[r²SCAN + transition-state theory with r²SCAN vibrations] Al₈Mo₃ (C2/m), 0.2 at.% excess Al, monoclinic angle β = 101° (remark: this method missed its lab check on diffusion in compounds; a lower path may exist; uses lower magnetic states in which it wasn't relaxed): activation energy for net-transport (not tracer) diffusion of Mo along the a axis at 300 °C = 4.85 eV, log₁₀(Da / cm² s⁻¹) for net Mo transport at 100 °C (non-tracer) = -67.5, log₁₀(Da / cm² s⁻¹) for net Mo transport at 300 °C (non-tracer) = -44.6, log₁₀(Da / cm² s⁻¹) for net Mo transport at 400 °C (non-tracer) = -38.3, Arrhenius prefactor of the a-axis net-transport (non-tracer) diffusivity of Mo = 0.01 cm²/s, ΔV* for Mo diffusion ∥ a (net transport, not tracer) = 0.97 atomic volumes